Computed values

Compound & Symmetry & Method & Average volume per atom [A^3/atom] \\
\hline
rhombohedral ScGeSbTe4 & No. 160 & DFT-LDA & 28.5 \\
tetragonal Ir3CoLa4Ge4 & No. 121 & DFT (PBEsol) & 21.0 \\
tetragonal ordered BaZn0.5Cd0.5 & No. 123 & r2SCAN meta-GGA & 36.2 \\
hexagonal AlPdLa & No. 187 & HSE06 hybrid DFT & 23.6 \\